Compound  Symmetry  experiment  Functional  Remark  Theoretical band gap [eV]
Mg3NiS4  R-3m, #166  -  r²SCAN  -  1.2
CaTb3MgSi3  P-31m  -  r²SCAN  4f levels left out  0.0
BOF  P63  -  r²SCAN  -  9.6
NaScTi2O6  P2_1/m, #11  -  HSE  -  3.9
PbF2 (lead difluoride)  P4/nmm, #129  PbF2 (cubic, Fm-3m): band gap = 5.0 eV  r²SCANh  -  5.2
In4SnTeBr4  Imm2, #44  -  HSEsol  -  0.7
HgPd2Se3  P-3m1  -  HSE  -  0.0
Li3CaCuN2  Imma  -  HSE  -  1.2
Gd3Ni3IrGa2  Imma, #74  -  r²SCAN  -  0.0
PbNb2S3  P-6m2, #187  -  GGA-PBE  -  0.0
PtZn2In  Cmcm, #63  -  r²SCAN  -  0.0
Th2Ti2Sb2O3  I4/mmm, #139  -  HSE  -  0.0